Computed values

PBEsol predicts that the band of the Si-O stretch of OH bonded to Hf and Si (one mode per cell) at the reacting site after the step Ge-O-H* + HfCl4 → Ge-O-HfCl3* + HCl (earlier: GeCl4 binds at O-H and loses Cl as HCl, then H2O replaces the grafted group's Cl with OH, releasing HCl (three times)) on SiO$_{2}$(101) (α-cristobalite, 4.9 single silanols/nm²) (1.6 nm² surface cell) (remark: the product may have lower forms) has a d$_{avg}$ of the bonds involved in the stretching mode of 1.700 Å.

r2SCAN+rVV10 predicts that the band of the Se-H stretch of weakly hydrogen-bonded SeH bonded to Si (one mode per cell) at the reacting site after the step H2Se(g) → SeH* + H* (at the two atoms of one dimer (bare Si and bare Si)) on otherwise Cl-covered Si(001)-2×1 (2.4 nm² cell) (remark: the product may have lower forms) has a d$_{avg}$ of the bonds involved in the stretching mode of 1.473 Å, a Cartesian interatomic force constant along the bond of 20.6 eV/Å² and a hydrogen-bonding distance r(H···Cl) of 2.65 Å.